Simulation summary

When VMnCo4Ga2 in R-3m (-1.5% biaxial strain parallel to (0001)) is calculated with PET-OMat-S (machine-learned potential), the energy relative to the unstrained cell is 6.322 meV/atom and the mean in-plane stress, positive in tension is -5.788 GPa.
When Li6PO5I in F-43m (+1% biaxial strain parallel to (001)) is calculated with PBEsol, the energy relative to the unstrained cell is 0.765 meV/atom and the mean in-plane stress, positive in tension is 1.120 GPa.
We ran PET-MAD-S 1.6+D3(BJ) (machine-learned potential) on TiSe5 in Cmcm (-1.2% biaxial strain parallel to (010)) and found that its energy relative to the unstrained cell is 2.798 meV/atom and its mean in-plane stress, positive in tension is -1.545 GPa.
When Y2In4O9 in Cm (-1% biaxial strain parallel to (001)) is calculated with PBEsol, the energy relative to the unstrained cell is 2.520 meV/atom and the mean in-plane stress, positive in tension is -2.947 GPa.
We ran MACE-MPA-0 (machine-learned potential) on CrRh4 in I4/m (-2% biaxial strain parallel to (001)) and found that its energy relative to the unstrained cell is 14.74 meV/atom and its mean in-plane stress, positive in tension is -8.879 GPa.
We ran PBEsol on scheelite-type barium tungstate in I4_1/a (under biaxial strain of +2% in the (100) plane, other dimensions fixed) and found that its energy relative to the unstrained cell is 4.176 meV/atom and its mean in-plane stress, positive in tension is 2.481 GPa.
When In2Al4As5Bi in P3m1 (-2.25% biaxial strain parallel to (0001)) is calculated with OFR2, the energy relative to the unstrained cell is 12.32 meV/atom and the mean in-plane stress, positive in tension is -3.233 GPa.
We ran vdW-DF3-opt1 on La5Y3Sb8 in R-3m (+0.75% biaxial strain parallel to (0001)) and found that its energy relative to the unstrained cell is 0.766 meV/atom and its mean in-plane stress, positive in tension is 0.597 GPa.
When InGa5AsSb5 in P3m1 (uniaxial [0001] strain of +1.2%) is calculated with r²SCAN, the energy relative to the unstrained cell is 1.300 meV/atom and the uniaxial stress, positive in tension is 1.239 GPa.
When AuAg2Sn4 in C2/m (+1.5% biaxial strain parallel to (001)) is calculated with PET-OMat-S (machine-learned potential), the energy relative to the unstrained cell is 1.775 meV/atom and the mean in-plane stress, positive in tension is 0.761 GPa.
When Ag2GeTe3 in Cmc2_1 (-1.5% biaxial strain parallel to (100)) is calculated with PBEsol, the energy relative to the unstrained cell is 3.080 meV/atom and the mean in-plane stress, positive in tension is -1.056 GPa.
We ran PBEsol on Al4B3P3As4 in R3m (+0.75% uniaxial strain along [0001]) and found that its energy relative to the unstrained cell is 0.651 meV/atom and its uniaxial stress, positive in tension is 1.579 GPa.